According to SevenNet-l3i5 (machine-learned potential), Ni3CoSi8 [Imma] has a formation energy of -0.40 eV/atom.